First-principles data

Crystal	Symmetry	System	observed	Theory	Result
SrCoZnGa₂	P4/mmm	-	-	LDA	optical reflectance for 589 nm light 50.96 %; real refractive index (589 nm) 4.098; k (589 nm) 2.727; real refractive index (193 nm) 1.074; k (193 nm) 1.961
CaLaPt2Ni6B2	P6/mmm	-1% biaxial strain in the (0001) plane	-	PBEsol	optical reflectance for 589 nm light 56.15 %; real refractive index (589 nm) 3.339; k (589 nm) 3.411; real refractive index (193 nm) 1.377; k (193 nm) 1.804
AuZn₅	P4/mmm	-	-	PBEsol	optical reflectance for 589 nm light 85.38 %; real refractive index (589 nm) 1.331; k (589 nm) 5.565; real refractive index (193 nm) 0.429; k (193 nm) 1.841
IrRh₂Pt₁₂	I4/m	-	-	OFR2	optical reflectance for 589 nm light 78.46 %; real refractive index (589 nm) 2.069; k (589 nm) 5.385; real refractive index (193 nm) 1.214; k (193 nm) 1.318
CoPdAs	F4̄3m	-	-	r²SCAN	optical reflectance for 589 nm light 43.05 %; k (589 nm) 2.304; k (193 nm) 1.302
cubic cobalt monogermanide	-	(001)-plane biaxial strain: -1.2%	-	PBEsol	optical reflectance for 589 nm light 42.81 %; real refractive index (589 nm) 2.936; k (589 nm) 2.246; real refractive index (193 nm) 1.884; k (193 nm) 2.997
Cu₆CoNi	P6̄m2	-	-	MGGAC	optical reflectance for 589 nm light 64.11 %; real refractive index (589 nm) 2.203; k (589 nm) 3.781; real refractive index (193 nm) 0.989; k (193 nm) 1.761
rhombohedral elemental phosphorus	-	(0001)-plane biaxial strain: -2%	unstrained P (white (yellow), I-43m): refractive index = 2.144	LDA	optical reflectance for 589 nm light 61.60 %; real refractive index (589 nm) 4.645; k (589 nm) 4.065; real refractive index (193 nm) 1.031; k (193 nm) 3.175